DFT results

At the PBEsol on r2SCAN geometries level, Sc in solid solution in CoSi2 (cobalt disilicide) in #225 (chemical-potential range limited by precipitation of the pure elements or by vacancies forming spontaneously, without other compounds as competing phases) (remark: the same calculation in r2SCAN missed its lab check; this route is in doubt) shows a Q (V_Co mechanism, equilibrium, Co-rich, from the most stable site) of 6.46 eV and an equilibrium Ea for Co-vacancy-assisted diffusion from the ground-state site, Si-rich of 2.12 eV.